Calculated properties

## (010) Ni5SrP2 surface (No. 71), slab thickness = 12.9 Å
PBEsol results
electronic density of states near the Fermi level (within about 0.2 eV): 0.734 states/eV per atom

## (0001) Sc3YMg3 surface (No. 176), slab thickness = 7.8 Å
r2SCAN results
electronic density of states near the Fermi level (within about 0.2 eV): 1.714 states/eV per atom